An O atom (bonded to 1 In, 1 Ga and 2 Zn; 3.19 Å from the defect) at interstitial H (charge -1; as a hydroxyl; nearest metals Ga at 2.4 Å, Ga at 2.5 Å, Zn at 2.8 Å, Ga at 2.9 Å and Ga at 3.1 Å) in glassy InGaZnO₄ was studied in DFT-r2SCAN (remark: not checked against measurements; a learned potential made the glass; metals trap two of the electrons, and in HSE06 such forms are almost never as stable as charge +1; without the cell's charged background, about 0.2 eV higher per unit of positive charge; with the core hole its sign may differ), where its initial-state O 1s binding-energy shift (relative to its element's mean in the defect-free film) equals 0.05 eV and its initial-state O 1s binding-energy shift (relative to the same atom without the defect) equals 0.09 eV.